We ran rev-vdW-DF2 on subsurface interstitial H under the Rh(100) surface (the most weakly bound atom of an adsorbed layer of 15.5 H atoms/nm² (9 per cell), with the others left on the surface, most stable site 2.15 to 4.3 Å deep) and found that its H vib. freq. (fixed host, min. of 3 modes) is 604 cm⁻¹, its H vibrational frequency (second highest of three modes, frozen lattice) is 630 cm⁻¹ and its H vib. freq. (fixed host, max. of 3 modes) is 638 cm⁻¹.